DFT results

β-trisilicon tetranitride, substitutional phosphorus impurity at the nitrogen site (P_{N}), charge 0, C1 but nearly Cs symmetry, atom: the defect's P, with 3 Si as neighbours by r2SCAN meta-GGA → largest principal self-force constant with all other atoms frozen 37.3 eV/Å², self-force constant along the middle principal axis with the rest of the lattice frozen 26.3 eV/Å², on-site force constant along the softest direction (all other atoms fixed) 8.72 eV/Å²
baddeleyite-type hafnium(IV) oxide, substitutional boron impurity at the hafnium site (B_{Hf}), charge 0, C1 symmetry, atom: the defect's B, with 3 O and 1 Hf as neighbours by r2SCAN meta-GGA → largest principal self-force constant with all other atoms frozen 52.2 eV/Å², self-force constant along the middle principal axis with the rest of the lattice frozen 38.5 eV/Å², on-site force constant along the softest direction (all other atoms fixed) 16.5 eV/Å²
diamond cubic elemental silicon, indium-oxygen pair (In_{Si}–O_{i}), charge 0, Cs symmetry, atom: the defect's O, with 2 Si as neighbours by r2SCAN meta-GGA → largest principal self-force constant with all other atoms frozen 54.1 eV/Å², self-force constant along the middle principal axis with the rest of the lattice frozen 3.12 eV/Å², on-site force constant along the softest direction (all other atoms fixed) 1.35 eV/Å²
4H-carborundum, complex formed by a substitutional vanadium impurity at the silicon site and an interstitial hydrogen atom, 4H polytype, charge 0, Cs symmetry, atom: the defect's H, with 1 C and 1 V as neighbours by r2SCAN meta-GGA → largest principal self-force constant with all other atoms frozen 27.9 eV/Å², self-force constant along the middle principal axis with the rest of the lattice frozen 5.91 eV/Å², on-site force constant along the softest direction (all other atoms fixed) 1.20 eV/Å², ΔZPE (H − D, harmonic approximation) 81 meV
α-quartz silicon(IV) oxide (space group P3_221), germanium-hydrogen pair (Ge_{Si}–H_{i}), charge -1, C1 symmetry, atom: the defect's H, with 1 O as neighbours by r2SCAN meta-GGA (remark: the structure may be metastable in r2SCAN) → largest principal self-force constant with all other atoms frozen 37.9 eV/Å², self-force constant along the middle principal axis with the rest of the lattice frozen 3.40 eV/Å², on-site force constant along the softest direction (all other atoms fixed) 2.16 eV/Å², ΔZPE (H − D, harmonic approximation) 87 meV